First-principles data

According to r2SCAN, ErS₂ (P2₁/c) (300 K) has a lattice thermal conductivity of 2.6 W/(m·K), an isotopically pure lattice thermal conductivity of 2.6 W/(m·K), a phonon thermal conductivity κph in grains of size 100 nm of 1.9 W/(m·K), a phonon thermal diffusivity of 1.4 mm²/s, a volumetric specific heat at constant volume of 1.94 MJ/(m³ K) and an anharmonic linewidth/frequency (heat-capacity-weighted, %) of 2.1.
At the r2SCAN level, CrSbSe (P213) (at 600 K) shows a lattice thermal conductivity of 6.4 W/(m·K), an isotopically pure lattice thermal conductivity of 6.5 W/(m·K), a phonon thermal conductivity κph in grains of size 100 nm of 3.9 W/(m·K), a phonon thermal diffusivity of 3.4 mm²/s, a volumetric specific heat at constant volume of 1.87 MJ/(m³ K) and an anharmonic linewidth/frequency (heat-capacity-weighted, %) of 1.5.